gas-phase reaction Zr(MeCp)Me3 → Zr(MeCp)Me2 + Me; CCSD(T)//PBE0-D3(BJ) (remark: not checked against measurements); ΔH_diss(298 K) of the bond 302.0 kJ/mol
gaseous MoCl4(PMe3)⁻, quartet, anion of: tetrachloro(trimethylphosphine)molybdenum; ωB97X-D3(BJ); minimum center–ligand bond length r(Mo–Cl) 2.401 angstrom; largest Mo–Cl separation between centre and ligand 2.414 angstrom; Mo–P interatomic distance 2.379 angstrom; smallest chlorine–molybdenum–chlorine angle 90 deg; maximum bond angle θ(Cl-Mo-Cl) 177 deg; smallest angle between Mo–Cl and Mo–P bonds at the same Mo atom 86 deg
fragmentation of a free OF molecule into O⁺ + F⁻ by inelastic electron scattering; PBE0-D3(BJ)//ωB97X-D3(BJ) (remark: not checked against measurements); thermodynamic threshold (T = 0 K) 12.88 eV
amorphous In-Ga mixed oxide with a molar In-to-Ga ratio of 3:1, H atom (neighbours Ga at 1.66 Å (which has 3 O), In at 1.96 Å (5 O); nearest O at 2.71 and 2.72 Å) at an O vacancy holding one H (charge 0; as H on metal; the missing O was bonded to 2 In and 2 Ga; nearest metals Ga at 2.0 Å, In at 2.3 Å, Ga at 2.4 Å, In at 2.4 Å and Ga at 3.4 Å); DFT (r2SCAN) (remark: not checked against measurements; a learned potential made the glass; it may ionize in a larger cell; this form is never the stable one in HSE06); A_iso(¹H) 2.5 MHz; ¹H HFCC (smallest-magnitude principal component) 1.8 MHz; ¹H hyperfine coupling tensor principal component (intermediate in magnitude) 2.0 MHz; largest-magnitude principal value of the ¹H hyperfine tensor 3.7 MHz
H2(ad) → 2 H(ad) on Ir(111) (EtCp precoverage: 1.2 nm⁻²), slab cell with a surface area of 1.61 nm²; harmonic transition-state theory on RPBE//rev-vdW-DF2 (remark: the saddle is mainly another motion than the bond's breaking); log10(kf/s⁻¹) at 200 °C 9.5; log10(kf/s⁻¹) at 300 °C 9.9; log10(kf/s⁻¹) at 400 °C 10.3; lg(k_rev/s⁻¹) at 300 °C, site-normalised, unit coverages 7.9; log10 of the unblocked reaction probability per gas-surface encounter at 300 °C (no blocking by the layer) -3.0
clean Rh(111), surface Rh atom (bonded to H and 9 Rh; level with the adsorbate-free surface's top heavy atom; one of 4 alike) beside reacted H2 (split into 2 × H (on Rh)), adsorption density 1.01 nm⁻²; r2SCAN on r2SCAN+rVV10 geometries (remark: other products may be lower); Bader charge on Rh in the ground state 0.01 e; Bader charge of Rh with the core hole (hole charge included) -0.11 e
amorphous InGaZnO4 (cooled at 270 K/ps), O atom (bonded to 1 In, 2 Ga and 1 Zn at 1.91 to 2.42 Å), defect-free, quenched sample 7; r2SCAN with semicore states (remark: such values missed their lab check; a learned potential made the glass); C_Q (e²qQ/h) of ¹⁷O -2.59 MHz
Si–N bond rupture upon HF attack on the silicon nitride model compound Si(NHSiH3)2(OH)-NHSiH3 in aqueous media, associative pathway, 3 additional explicit waters, etchant concentration 1 mol/L; LC-ωPBE-D3(BJ)/SMD//B3LYP-D4 (remark: this method missed its lab check; ωB97M-V's Si-N barriers are far below those from measured etch rates); free energy of activation ΔG_act (25 °C, max. rise from reactants or any prior minimum) 49.1 kJ/mol; decadic logarithm of the Eyring–Polanyi rate per bond in s⁻¹ at 25 °C with etchant at 1 mol dm⁻³ 4.2
the reaction Mo(CO)6(g) + Si2Cl6(g) + 3 H2(g) → MoSi2(s) + 6 CO(g) + 6 HCl(g); rev-vdW-DF2 (remark: this method missed its lab check, putting depositions too far uphill); ΔEel for the reaction 8.01 eV; free energy change of the reaction at 200 °C, 1 bar of each gas 2.85 eV; free energy change of the reaction at 300 °C, 1 bar of each gas 1.85 eV; free energy change of the reaction at 400 °C, 1 bar of each gas 0.86 eV
AlMe3 adsorbed on bare β-Ga2O3(010), non-dissociative adsorption, θ = 0.73 nm⁻²; RPBE-D3//r2SCAN+rVV10 (remark: not checked against measurements; partly dissociated, with a bond stretched by over 18%; the surface is metastable, as it has a lower form; at best metastable, as a reacted form is lower in r2SCAN+rVV10); adsorption energy with respect to half a free trimethylaluminum dimer -1.68 eV
Ge (space group Fd-3m), Sb on Ge's site at the 30° Shockley partial, Burgers vector 1/6⟨112⟩, line along ⟨110⟩, glide plane (111), core structure: glide set, with its core atoms paired along the line, one defect per 16.1 Å of line; HSE06 on r2SCAN geometries (remark: the same calculation in r2SCAN missed its lab check in Si; an electronic state is unsure); segregation energy to the dislocation with EF at VBM + 0.11 eV, sign chosen so that positive means attraction 0.17 eV; segregation energy to the dislocation with EF at VBM + 0.61 eV, sign chosen so that positive means attraction 0.17 eV
non-polar orthorhombic (Pbcn) HfO2 with Al on 6.25% of the cation sites and compensating vacancies on 1.56% of the O sites, clamped to the polar phase's (111) plane at +1% biaxial strain, in its own lowest orientation, one quasi-random Hf30Al2O63 cell; HSE06 on r2SCAN+rVV10 geometries (remark: not checked against measurements); HOMO energy relative to the polar Pca2_1 film, anion-aligned -0.18 eV; conduction band minimum relative to that of the polar Pca21 film (aligned at the anions) 0.19 eV
anatase TiO2, Al_Ti-V_O associate, energetically preferred configuration in each charge state; DFT (r2SCAN) (remark: one charge would lose its carrier to a band; not checked against measurements); charge-state transition level (+2/+1) referenced to the VBM -0.05 eV; dε(+2/+1)/dP, referenced to the VBM -11 meV/GPa; pressure coefficient of EC − ε(+2/+1) 7 meV/GPa
dissociative electron attachment to gas-phase Mg(SH)2 forming SH⁻ and Mg(SH); CCSD(T)//ωB97X-D3(BJ) (remark: not checked against measurements); thermodynamic threshold (T = 0 K) 1.33 eV
single Mo adatom at a close-packed step on Mo(110) with In in every other edge site; transition-state theory on RPBE with r2SCAN+rVV10's prefactor (remark: the same calculation in r2SCAN+rVV10 missed its lab check on barriers; the adatom is metastable, as it's lower once it enters or rearranges the surface; the added element's arrangement is assumed; the prefactor is assumed, and may be tenfold off); step-down rate per path via exchange with a step-edge atom at 25 °C 7.2 s⁻¹; step-down rate per path via exchange with a step-edge atom at 100 °C 1400 s⁻¹; step-down rate per path via exchange with a step-edge atom at 250 °C 580000 s⁻¹; step-down rate per path via exchange with a step-edge atom at 400 °C 1.6e+07 s⁻¹
Ti2N (space group P42/mnm), dissolved Ru, rich limits set by the pure elements or spontaneous vacancies, ignoring other compounds; optB86b-vdW on r2SCAN geometries (remark: not checked against measurements; a lower, disordered structure isn't counted; this route is in doubt); activation energy for interstitial diffusion at equilibrium under Ti-rich conditions, referenced to the most stable site 2.49 eV; activation energy for interstitial diffusion at equilibrium under N-rich conditions, referenced to the most stable site 4.67 eV